Calculated properties

Formula, Space group, Theory, Reflectivity (450 nm) [%], Reflectivity (550 nm) [%], Reflectivity (633 nm) [%], Reflectivity (650 nm) [%]
orthorhombic La₃P₂Te, "Immm, no. 71", r2SCAN+rVV10, 30, 31, 29, 28